[PBE0@PBE] Bi2GaInO6 [P-6m2]: calculated electronic band gap = 3.03 eV
[r2SCAN meta-GGA] Mg7Li [P-6m2]: mean atomic volume = 22.1 A^3/atom
[PET-OMAD-S (machine-learned potential)] NbZr2TiSi8 [Amm2]: bulk modulus B_0 = 136 GPa
[SevenNet-0 (machine-learned potential)] Pb2SbVO6 [Pmm2], uniaxial strain ε = +0.5% along [010]: mean atomic volume = 13.5 A^3/atom
[RPBE] AlAuLu2Se5 [P3m1], P = 0.5 GPa: DOS near E_F (about ±0.2 eV) = 0.152 states/eV per atom
[PET-MAD-S 1.6 (machine-learned potential)] Al3GaPAs3 [R3m], +2% (0001) biaxial strain: mean atomic volume = 23.0 A^3/atom
[PBE0@PBE] ZnP4 [P41212], uniaxial strain ε = +2.4% along [100]: calculated electronic band gap = 1.98 eV
[r2SCAN meta-GGA] WV2MoO10 [P-4], -1% uniaxial strain along [100]: total magnetic moment per atom = 0.14 μ_B/atom
[DFT (PBE)] NiAl [R-3m], at the lattice parameters of AlCu: DOS near E_F (about ±0.2 eV) = 0.469 states/eV per atom, mean Fermi speed = 5.628 10⁵ m/s, maximum site-projected spin moment = 0.000 Bohr magnetons
[rSCAN] Al5CuPt2 [Pm]: mean atomic volume = 14.7 A^3/atom
[DFT (PBEsol)] CaHfNi10 [P6/mmm]: mean atomic volume = 12.6 A^3/atom
[HSE06@PBE] CsLiS2 [P3m1]: calculated lowest direct band-gap energy E_dir = 2.213 eV
[r2SCAN meta-GGA] NiPt2Fe [P4/mmm], +1% (110) biaxial strain: total magnetic moment per atom = 1.28 μ_B/atom
[WC] GeBiSbTe4, sheet, ε_biax = +2% in plane (remark: doubtful: the gap is so narrow that the bands may be inverted): average electron effective mass = 0.09 m_e
[MACE-MPA-0 (machine-learned potential)] TiHfSr2O6 [Amm2]: lowest zone-center optical phonon frequency (negative if imaginary) = 69.60 cm-1
[MS2] Ag [C2/m]: DOS near E_F (about ±0.2 eV) = 0.271 states/eV per atom, mean Fermi speed = 13.98 10⁵ m/s